Simulation summary

## GaAs(110) (F-43m) with an YPtSb(110) (F-43m) overlayer
r²SCAN+rVV10 results
work of separation: 1.19 J/m2
shortest film–substrate distance: 2.48 Å
interface dipole: -0.666 eV

## ZrNCl on CdI2
r²SCAN+rVV10 with HSE06 band edges results
remark: this method failed a lab check: barrier for holes
valence-band edge of the bottom layer above that of the top layer: 0.762 eV

## WC(10-11) (P-6m2) with a Hf5Al3N(10-10) (P63/mcm) overlayer
r²SCAN+rVV10 results
work of separation: 3.80 J/m2
shortest film–substrate distance: 2.06 Å
contact potential difference V_CPD: 0.420 eV

## Cu(100) (Fm-3m) with a HfGe2(010) (Cmcm) overlayer
r²SCAN+rVV10 results
work of separation: 2.95 J/m2
shortest film–substrate distance: 2.47 Å
contact potential difference V_CPD: -0.680 eV